First-principles data

Calculations on n-type conduction in copper cobalt platinum sulfide (CuCoPtS₄) (Imma, No. 74) with r2SCAN + spin-orbit coupling (remark: The undoped crystal's own electrons and holes change the coefficient by 10 μV/K or more up to 10¹⁸ per cm³ at 600 K and up to 10¹⁹ at 900 K, and the second set's often at heavier doping and lower temperature too. Those values hang on the gap, and on giving electrons and holes the same relaxation time. r2SCAN usually makes a gap too narrow. HSE06 gives these bands a gap of 1.16 eV) yield a maximum PF/τ at 300 K of 26 ×10¹⁰ W/(m K² s), a maximum PF/τ at 600 K of 74 ×10¹⁰ W/(m K² s) and a maximum PF/τ at 900 K of 110 ×10¹⁰ W/(m K² s).
Calculations on copper scandium telluride (CuScTe₂) (C2/m, No. 12) (absolute temperature 300 K) with r2SCAN+rVV10 yield a size of cubic forces relative to harmonic forces in per cent for classical thermal motion of 23, a 4ph percentage of the scattering rate of heat-carrying modes of 20 and a coherence contribution to lattice thermal conductivity in percent of 6.
Calculations on GaSiAsTe (P3m1, No. 156) with r2SCAN+rVV10 (remark: without LO-TO splitting) yield a highest phonon wavenumber at q = 0 (without LO–TO splitting) of 437 cm⁻¹.
Calculations on Rb3Sr2UO6 (C2/m) with r2SCAN+U (remark: without LO-TO splitting) yield a highest phonon wavenumber at q = 0 (without LO–TO splitting) of 591 cm⁻¹.